Simulation summary

Compound & Space group & Case & Method & Formation energy with respect to competing phases (PBEsol) [meV per atom] \\
\hline
SrIn$_{3}$ & I4/mcm, tetragonal & compare: mixture & PBEsol against the same mixture & 38 \\
TaNbB$_{4}$ & Pmmm, orthorhombic & compare: mixture & PBEsol against the same mixture & 6 \\
Li6Ba2Au & P4mm & compare: mixture & PBEsol against the same mixture & 35 \\
Rh$_{4}$As & Cmmm, orthorhombic & compare: mixture & PBEsol against the same mixture & 195 \\
LiH2AsO4 & Fdd2 & compare: mixture & PBEsol against the same mixture & 43 \\
PdBe12 & I4/mmm & compare: mixture & PBEsol against the same mixture & 89 \\
SrIn$_{3}$Ge & I4mm, tetragonal & compare: mixture & PBEsol against the same mixture & 46 \\
Pd$_{3}$ZnIn$_{2}$ & P$\bar{3}$m1, trigonal & compare: mixture & PBEsol against the same mixture & 23 \\
TaBe$_{2}$B$_{2}$ & I4/mmm, tetragonal & compare: mixture & PBEsol against the same mixture & 32 \\
RbKSn$_{4}$ & F$\bar{4}$3m, cubic & compare: mixture & PBEsol against the same mixture & 19 \\
YCu$_{2}$In & P6$_{3}$/mmc, hexagonal & compare: mixture & PBEsol against the same mixture & 41 \\
LiPtAl$_{2}$ & Fm$\bar{3}$m, cubic & compare: mixture & PBEsol against the same mixture & -29 \\
Zr$_{2}$CuSb$_{3}$ & P$\bar{4}$m2, tetragonal & compare: mixture & PBEsol against the same mixture & 65 \\
LiAlS$_{4}$ & P2$_{1}$/c, monoclinic & compare: mixture & PBEsol against the same mixture & 45 \\
BaCu & P63/mmc & compare: mixture & PBEsol against the same mixture & -31 \\
CuZr$_{3}$Te$_{6}$ & P31m, trigonal & compare: mixture & PBEsol against the same mixture & 24 \\
Mo5NiGe2 & I4/mcm & compare: mixture & PBEsol against the same mixture & 81 \\
Li$_{2}$AuSb & F$\bar{4}$3m, cubic & compare: mixture & PBEsol against the same mixture & -22 \\
LiSn$_{2}$ & P4/mmm, tetragonal & compare: mixture & PBEsol against the same mixture & 0.0 \\
Ag2TeO3 & P21/c & compare: mixture & PBEsol against the same mixture & 71 \\
BaMo$_{3}$Te$_{3}$ & P6$_{3}$/m, hexagonal & compare: mixture & PBEsol against the same mixture & 49 \\
Y$_{5}$PdTe$_{4}$ & R$\bar{3}$m, rhombohedral & compare: mixture & PBEsol against the same mixture & 56 \\
SrPd$_{2}$Zn$_{2}$ & I4/mmm, tetragonal & compare: mixture & PBEsol against the same mixture & 67 \\
ZrV$_{2}$H$_{3}$ & R$\bar{3}$m, rhombohedral & compare: mixture & PBEsol against the same mixture & 62 \\